Calculated properties

With r²SCAN, we obtain for Pd2Tl (Pnma) a formation energy per atom of -0.2 eV atom⁻¹.
With r²SCAN, we obtain for ThMn$_2$Al$_2$ (I4/mmm) a formation energy per atom of -0.3 eV atom⁻¹.
In the lab, MgGeO3 (phase not stated) shows a formation enthalpy of -1208.3 kJ/mol (298 K). With r²SCANh, we obtain for ilmenite-type MgGeO$_3$ (R$\bar{3}$) a formation energy per atom of -2.4 eV atom⁻¹.
With PBE, we obtain for Pd$_3$Ga (P6$_3$/mmc) a formation energy per atom of -0.4 eV atom⁻¹.
Calculations on Ba2YbCu3O7 (Pmmm) with r²SCAN yield a formation energy per atom of -2.0 eV atom⁻¹.
Calculations on CrS3 (Pnnm) with r²SCAN yield a formation energy per atom of -0.6 eV atom⁻¹.
With r²SCAN, we obtain for LiY4MgCo4 (P4/mbm) a formation energy per atom of 0.0 eV atom⁻¹.
Calculations on Li$_3$BO$_3$ (P6$_3$/m) with r²SCAN yield a formation energy per atom of -2.4 eV atom⁻¹.
When Bi2O3 (monoclinic, P21/c) is measured, the formation enthalpy is -574 kJ/mol, or -1.19 eV/atom (298 K). With PBE, we obtain for HP-Bi$_2$O$_3$ a formation energy per atom of -1.1 eV atom⁻¹.
With PBE, we obtain for K$_6$AsI$_3$ (P$\bar{3}$1c) a formation energy per atom of -1.0 eV atom⁻¹.
Calculations on Sm$_3$CBi (Pm$\bar{3}$m) with r²SCAN yield a formation energy per atom of -0.6 eV atom⁻¹.
With r²SCAN, we obtain for Fe$_2$AlS$_4$ (Fd$\bar{3}$m) a formation energy per atom of -0.7 eV atom⁻¹.
Calculations on Ca$_5$Mg$_{12}$Al$_{12}$ (I$\bar{4}$3m) with r²SCAN yield a formation energy per atom of -0.2 eV atom⁻¹.
Calculations on Cu$_4$Au$_3$ (R$\bar{3}$m) with r²SCAN yield a formation energy per atom of 0.1 eV atom⁻¹.
With PBE, we obtain for K$_3$BO$_3$ (P6$_3$/m) a formation energy per atom of -1.9 eV atom⁻¹.
With PBEsol, we obtain for Ca$_2$HgTeO$_6$ (P$\bar{1}$) a formation energy per atom of -1.9 eV atom⁻¹.